First-principles data

WTe2, sheet, +3% equibiaxial in-plane strain | WC (remark: without LO-TO splitting) | highest zone-center phonon: 233 cm-1